Calculated properties

Q: What does GGA-PBEsol give for the band of the torsion of OH bonded to Si (one mode per cell) at the reacting site after the step O-H* + HfI4 → O-HfI3* + HI on SiO2(101) (α-cristobalite, 4.9 single silanols/nm²) (slab model with a cell area of 1.6 nm²) (remark: not checked against measurements; the product may have lower forms)?
A: The infrared intensity per cell for polarization perpendicular to the surface is 0.2 km/mol.